[HSE06 on r2SCAN geometries] cubic Si [No. 227], interstitial tantalum atom at a 90° Shockley partial dislocation, Burgers vector 1/6⟨112⟩, line along ⟨110⟩, glide plane (111), core structure: glide set, with the double-period reconstruction, one defect per 15.4 Å of line (remark: the same calculation in r2SCAN missed its lab check): binding energy to the dislocation (positive if they attract, charge 0) = 0.83 eV, binding energy to the dislocation (positive if they attract, charge +1) = 0.78 eV, binding energy to the dislocation (positive if they attract, charge -1) = 0.88 eV
[dielectric-dependent r2SCAN hybrid on r2SCAN geometries] SiC [P63mc], B on C's site at the C core of the basal 90° Shockley partial, 4H polytype, Burgers vector 1/3⟨1-100⟩, line along ⟨11-20⟩, glide plane (0001), core structure: glide set, with the double-period reconstruction, one defect per 12.3 Å of line (remark: the same calculation in r2SCAN missed its lab check in Si): binding energy to the dislocation (positive if they attract, charge -1) = 1.31 eV
[dielectric-dependent r2SCAN hybrid on r2SCAN geometries] cubic GaAs [No. 216], As_Ga at the Ga core of the vacancy-type Frank partial dislocation, b = 1/3⟨111⟩, line direction ⟨110⟩, stacking fault on (111), lowest-energy core structure found, one defect per 16.0 Å of dislocation line (remark: the same calculation in r2SCAN missed its lab check in Si): binding energy to the dislocation (positive if they attract, Fermi level at mid-gap, charge 0 at the core and +1 in the bulk) = 2.01 eV
[r2SCAN] hexagonal GaN [No. 186], Al replacing Ga at an edge-type threading dislocation with an a-type Burgers vector, Burgers vector 1/3⟨11-20⟩, line along [0001], glide plane (1-100), core structure: 8 ring, one defect per 10.4 Å of line (remark: this method missed its lab check in Si; the clean core has a lower form, which was corrected for; the core shifts or is rebuilt, so it depends on the defects' spacing): binding energy to the dislocation (positive if they attract, Fermi level 0.5 eV above the valence band) = 0.21 eV, binding energy to the dislocation (positive if they attract, Fermi level 2.03 eV above the valence band) = 0.21 eV
[r2SCAN on PBEsol geometries] cubic Mo [No. 229], chlorine interstitial at an edge dislocation with Burgers vector b = 1/2⟨111⟩, b = 1/2⟨111⟩, ξ ∥ ⟨112⟩, (110) glide plane, defect repeated periodically every 7.7 Å along the line (remark: this method missed its lab check in other metals): binding energy to the dislocation (positive if they attract) = 4.93 eV